| Compound | Space group | Case | Method | Remark | Result | experiment |
|---|---|---|---|---|---|---|
| HfTeSe4 | P2/m | sheet, 4 layers | rVV10 | - | calculated lowest direct band-gap energy E_dir 0.832 eV | - |
| Ti5Sn3 | No. 193 | Hf incorporated on the Ti sublattice (Hf_Ti) (15-fold site), substitution level 1/20 | HISS | - | density of electronic states g(E) within roughly 0.4 eV on either side of the Fermi level 0.445 states/eV per atom | - |
| BaSc2Pt2 | I4/mmm | Mg substituting for Sc, 1 in 10 | DFT (PBEsol) | - | density of electronic states g(E) within roughly 0.4 eV on either side of the Fermi level 0.766 states/eV per atom | - |
| TaRh2 | Cmmm | (010) surface, 17.9 Å film | r2SCAN meta-GGA | - | calculated energy gap 0.00 eV | - |
| RbLiSiF6 | P312 | neutral F interstitial, 27-atom cell | DFT (PBEsol) | - | net spin magnetisation per cell 1 μB; largest atomic spin magnetic moment 0.684 μB | - |
| WIr3Co2 | No. 12 | (110) slab, 7.6 Å slab | r2SCAN meta-GGA | - | avg. NN distance rNN 2.516 Å; film thickness (nucleus to nucleus) 6.592 Å; shortest nearest-neighbor distance 2.414 Å | - |
| CdSnZn2O4 | No. 6 | neutral vacancy on the Zn sublattice (V_Zn) (site 1 of 2), vs. pure elements, 32 atoms/cell | vdW-DF-cx | doubtful: a label or description may not fit the structure that was computed | defect formation energy 4.17 eV | - |
| β-Cr2N | No. 162 | (10-10) slab, 16.3 Å slab | HSE12s | - | E_vac − EF 4.49 eV | Cr2N (P-31m): work function = 3.45 eV (film, 298 K, ion-plasma coating on steel, glow-discharge cleaned, contact potential difference) |
| AuGaTe3 | No. 2 | (010) slab, 19.2 Å slab | mBEEF | doubtful: it includes the strain energy of another functional's geometry | surface energy per unit area 0.13 J/m^2 | - |
| Mn3Co5Ni2 | No. 123 | (110) slab, 5.2 Å slab | DFT-LDA | not the ground state | calculated energy gap 0.00 eV | - |
| MoCoNi2Si5 | No. 119 | - | HSE06 hybrid DFT | - | calculated energy gap 0.00 eV | - |
| RuIr4 | I4/m | (110) surface, 4.3 Å film | DFT (PBEsol) | - | surface energy per unit area 3.73 J/m^2 | - |